delafossite-type CuNbN₂ by r2SCAN meta-GGA => formation energy per atom -0.58 eV/atom
Y₄NiGa₃ (Pmm2) by r2SCAN meta-GGA => formation energy per atom -0.62 eV/atom
CaBi₂Ta₂O₉ (Cmc2₁) by an optimally tuned hybrid (PBE-based, with a spin-orbit correction) => computed Eg,dir − Eg,fund (OT hybrid functional) 0.05 eV
LaTmO₃ (Pnma), (121) surface by r2SCAN meta-GGA => specific surface energy 1.20 J/m²